First-principles data

compound  space group  functional  remark  compression modulus [GPa]
Rb2Cd2SSe2  C2/m  PET-OMAD-S (machine-learned potential)  -  21
Hg3ZnS2Te2  Amm2  Stillinger-Weber (force field)  -  60
CsLiZnO2  I-4m2  LDA  -  68
Sr2SnSe3  P-3m1  PET-OMat-S (machine-learned potential)  -  43
ZnCd3Zr4Bi4  I4mm  PBEsol  -  72
Y6C3SeS2  C2/m  SevenNet-l3i5 (machine-learned potential)  -  104
CoNi3Pd2  P3m1  MACE-MPA-0 (machine-learned potential)  -  185
LaAgMgAl4  P4/mmm  PBEsol  -  68
Zr2ZnN  R-3m  PBEsol  -  136
TiAuAl  Immm  PBEsol  -  144
Zn7Se2S4Te  Cm  Stillinger-Weber (force field)  -  86
VZr2Se2S4  C2/m  rVV10  -  39
FeNi4Ge3  P4/mmm  r2SCAN  -  162
In2Sc3N5  C2/m  PET-MAD-S 1.6 (machine-learned potential)  -  191
Pt6GaSb  Fm-3m  PET-OMat-S (machine-learned potential)  -  195
HfTa2Nb3C6  P4mm  PET-MAD-S 1.6 (machine-learned potential)  -  249
Rb2HfBr6  Fm-3m  PET-MAD-S 1.6 (machine-learned potential)  -  13
delafossite silver aluminum oxide  R-3m  PET-OMAD-S (machine-learned potential)  -  165
Ca2Zn2SiGe  P-6m2  HSE06  -  55
Ta2NbSi2  P4/mbm  PET-OMat-S (machine-learned potential)  -  195
Ti3ZnAl2  Cmmm  PET-OMAD-S (machine-learned potential)  -  108
ScZr4Mg  Cmmm  r2SCAN  doubtful: the cell is unstable against strain in DFT  67
CaY2InO  P4/mmm  PBEsol  -  78
Ca2CdI6  P-31m  LDA  -  16
NiPtH6  R-3  HSE06  -  36
Sr2K2NiO2Se2  I4/mmm  r2SCAN  doubtful  53
Ba2SrBr6  P-62m  vdW-DF3-opt1  -  36
Cu2AlInSe4  I-4  PET-OMAD-S (machine-learned potential)  -  65
Mg2Sn2P3As  C2  PET-MAD-S 1.6 (machine-learned potential)  -  57
Ru7Ir  P-6m2  PBEsol  -  354
Mg6TiO8  Fm-3m  rigid-ion Morse (force field)  -  141
BaMgSbH  P3m1  PBEsol  -  36